Formula	Space group	Functional	Remark	Energy of formation [eV per atom]
Mo₃WCr₉	R3m	PET-OMat-S (machine-learned potential)	-	0.10
YGaO₃	R3̄c	WC	-	-2.75
La3RhIn4	Im-3m	LDA+SOC	doubtful: it includes the strain energy of another functional's geometry	-0.17
MnReIr₈	P4/m	LDA	doubtful: it includes the strain energy of another functional's geometry	-0.04
Mg₂ZnCdS₃Se	P4/mmm	HSE06	-	-1.01
Ag2CuAu3I8	C2	HSE06	doubtful: it includes the strain energy of another functional's geometry	-0.22
CoPt₂Cu	R3m	PBEsol	-	0.01
Hf₂ZnN	R3̄m	HSE06	doubtful: it includes the strain energy of another functional's geometry	-0.99
LaPtPdAl₂	P4/nmm	HSE06	doubtful: it includes the strain energy of another functional's geometry	-1.16
LaY₄Al₂	R3̄m	HSE06	doubtful: it includes the strain energy of another functional's geometry	-0.27
Sn₃Si₃N₈	Pm	PBEsol+D3	doubtful: it includes the strain energy of another functional's geometry	-0.43
Co2AgAl3	P4/mmm	r²SCAN	doubtful: it includes the strain energy of another functional's geometry	-0.38